Calculated properties

A surface O atom (bonded to 3 La, and to Hf of the adsorbate; 0.4 Å above the adsorbate-free surface's top heavy atom) beside intact adsorbed HfCl4 on clean hexagonal La2O3(0001) (coverage 0.83 per nm²) was studied in r2SCAN+rVV10, where its d_min(O–La) equals 2.52 Å, its maximum bond distance r_max(O–La) equals 2.68 Å and its distance from surface O to the bonded Hf atom of the adsorbate equals 1.89 Å.